First-principles data

With r2SCAN+rVV10, we obtain for a substrate-free HfO2 film with a thickness of 6 cation layers, cut parallel to the (100) plane of the polar Pca21 crystal (polar axis c, 1×2 cell, bare, doped with 1 N for O and 1 F for O per 51 Å² cell, dopants in the second cation layer) (remark: not checked against measurements; the doped film is only metastable) a minimum F–N distance of 2.87 Å and a mean change of the bond vectors well away from the dopants of 0.01 Å.